First-principles data

crystal & space group & case & method & remark & result \\
\hline
tetragonal Cu$_2$MnS$_4$Ti & I$\bar{4}$2m & - & MACE-MPA-0 (machine-learned potential) & not the ground state & lowest Γ-point phonon frequency excluding acoustic modes (imaginary reported as negative) 60.58 cm-1 \\
BiSbSe$_2$Te & - & nanosheet, strained +0.75% along both in-plane axes & PBEsol & without LO-TO splitting & top zone-centre optical mode 185 cm-1 \\